Simulation summary

Crystal	Space group	Functional	Energy of hydrolysis to H2S [eV per H₂O]
Li₃SbS₄	Pmn2₁, No. 31	r2SCANh	0.00
Li₂PoS₃	C2/c, No. 15	r2SCANh	-0.12